DFT results

Formula & Space group & System & Theory & Remark & Binding energy of interstitial chlorine to the vacancy excluding ZPE (positive for attraction) [eV] & Zero-point-corrected vacancy binding energy E_bind of interstitial Cl (ZPE from r2SCAN, positive when binding is favorable) [eV] \\
\hline
Mo2C & Pbcn & Cl trapped at a vacancy of C, Cl next to 6 Mo & r²SCAN+rVV10 on rescaled r²SCAN geometries & not checked against measurements; the lowest interstitial has a host atom off its site, which may take a high barrier to reach; in the undisturbed crystal it would dissolve less, bind to vacancies more strongly and perhaps move faster & 1.45 & 1.45 \\